r2SCAN meta-GGA gives Zn2NiCo2Se5 [P-4m2] a formation energy from the elements of -0.50 eV/atom.